Simulation summary

Calculations on monoclinic BeCaB2O5 in P2_1/c with r2SCAN meta-GGA yield a density of 3.06 g/cm³ and a cohesive energy of 6.55 eV/atom.
Calculations on TiCuSiAs in P4/nmm with r2SCAN meta-GGA yield a phonon-limited resistivity at 300 K along the best direction in r2SCAN of 18.49 μΩ cm.
Calculations on trigonal Ta2ZnSr3O9 in P-3m1 with DD-r²SCANH with spin-orbit coupling yield an excess of the least direct gap over the band gap by DD-r2SCANH of 0.31 eV.
With r²SCAN+rVV10, we obtain for rhombohedral ThNI in R-3m a net magnetic moment of 0.0 μB per atom.
Calculations on tetragonal VK3O4 in I-42m with r²SCAN+rVV10 yield a net magnetic moment of 0.0 μB per atom.
With r2SCAN meta-GGA, we obtain for CsNbTeBr4 in Imm2 a net magnetic moment of 0.0 μB per atom.
Calculations on orthorhombic VSbO4 in Pna2_1 with r²SCAN+rVV10 yield a net magnetic moment of 0.0 μB per atom.
With r²SCAN+rVV10, we obtain for orthorhombic Rb3H3O in Cmc2_1 a formation energy of -0.8 eV per atom.
Calculations on Bi2S2ICl in Pmm2 with HSE06+D3 yield a calculated least direct gap of 2.05 eV, a density of 5.96 g/cm³ and an energy above competing phases of 78 meV/atom.
With r²SCAN+rVV10, we obtain for rhombohedral LiTi2P3O12 in R-3c a calculated band gap of 3.0 eV.
With r²SCAN+rVV10, we obtain for trigonal InSe in P3m1 a formation energy of -0.5 eV per atom. Experiment gives InSe (phase not stated) a formation enthalpy of -118 kJ/mol (298.15 K).
Calculations on orthorhombic OsRuLu4 in Cmmm with DFT (PBEsol) yield a product of λ and the phonons' mean square energy of 23 meV² and a logarithmic mean energy of the phonons that couple of 10.3 meV.